At the r²SCAN+rVV10 level, Na₃TlPa₂Te₆ in C2/m, #12 shows an electron density of states mass of 5.6 m_e, an effective density of conduction states at 300 K of 3.3e+20 per cm³, a distance to the next conduction band of its spin of 0.04 eV, a hole density of states mass of 18 m_e, an effective density of valence states at 300 K of 1.9e+21 per cm³ and a distance to the next valence band of its spin of 0.03 eV.